Simulation summary

Formula & Case & Theory & Remark & Result \\
\hline
a-SiO2 with an OH site density of 4.1 sites/nm² & reaction O-H* + Hf(NO3)4 → O-Hf(NO3)3* + HNO3 at a full inhibitor layer of bis(dimethylamino)dimethylsilane (bound by SiMe2(NMe2)2 + H* → SiC4H12N* + C2H7N; 2.1 per nm²), less one molecule per cell,, 1.45 nm² cell, gas at 10 Pa & transition-state theory on optB88-vdW//r²SCAN+rVV10 & not checked against measurements; one patch of a glass that a learned potential made; the reference layer relaxed to a lower form; the slab has a lower form; with estimated vibrations & Arrhenius activation energy of the reaction from the adsorbed state at 250 °C 0.28 eV; log10 k_fwd (k_fwd in s⁻¹, adsorbed reactant) at 250 °C 8.5; base-10 logarithm of the reverse rate coefficient in s⁻¹ at 250 °C 13.0; log10 of the reactive sticking coefficient at 250 °C -0.2 \\
a-TiO2 with an OH site density of 4.1 sites/nm² & reaction O-H* + MoO2Cl2 → O-MoO2Cl* + HCl at a full inhibitor layer of acetylacetone (enol) (bound by Hacac + OH* → C5H7O2* + H2O; 2.0 per nm²), less one molecule per cell,, 1.46 nm² cell, gas at 10 Pa & transition-state theory on rev-vdW-DF2//r²SCAN+rVV10 & not checked against measurements; from a constrained structure, not a true saddle; one patch of a glass that a learned potential made; with estimated vibrations & Arrhenius activation energy of the reaction from the adsorbed state at 400 °C 0.67 eV; log10 k_fwd (k_fwd in s⁻¹, adsorbed reactant) at 400 °C 7.5; log10 of the reactive sticking coefficient at 400 °C -3.1 \\
β-Si3N4(0001) surface with OH and NH densities of 6.0 and 6.0 nm⁻², respectively & reaction C4H12NSi* + H2O → C4H13NOSi + H* at a full inhibitor layer of bis(dimethylamino)dimethylsilane (bound by SiMe2(NMe2)2 + H* → SiC4H12N* + C2H7N; 2.0 per nm²), 1.50 nm² cell, gas at 10 Pa & transition-state theory on HSE06-D3(BJ)//r²SCAN+rVV10 & r2SCAN+rVV10 missed its lab check on layers' densities and losses; the slab has a lower form & Arrhenius activation energy of the reaction from the adsorbed state at 250 °C 1.49 eV; log10 k_fwd (k_fwd in s⁻¹, adsorbed reactant) at 250 °C -2.6; base-10 logarithm of the reverse rate coefficient in s⁻¹ at 250 °C -3.3; −kB d ln k_des/d(1/T) of the gaseous product at 250 °C 0.95 eV; log10 of the desorption rate constant of the gaseous product in s⁻¹ at 250 °C 8.8; log10 of the reactive sticking coefficient at 250 °C -16.9 \\
hydroxylated monoclinic ZrO2(-111), with 4.5 bridging OH per nm² & reaction O-H* + Ru(tmm)(CO)3 → O-Ru(CO)3(tmm·H)* (Ru(tmm)(CO)3 = tricarbonyl(trimethylenemethane)ruthenium) at a full inhibitor layer of trimethoxy(propyl)silane (bound by Si(nPr)(OMe)3 + H* → SiC5H13O2* + CH4O; 2.3 per nm²), less one molecule per cell,, 1.33 nm² cell, gas at 10 Pa & transition-state theory on rev-vdW-DF2//r²SCAN+rVV10 & not checked against measurements; from a constrained structure, not a true saddle; the true top may be higher; with estimated vibrations & Arrhenius activation energy of the reaction from the adsorbed state at 250 °C 1.14 eV; log10 k_fwd (k_fwd in s⁻¹, adsorbed reactant) at 250 °C 1.6; base-10 logarithm of the reverse rate coefficient in s⁻¹ at 250 °C 9.5; log10 of the site-normalized forward reaction rate in s⁻¹ at 250 °C, treating the reaction as irreversible -3.2 \\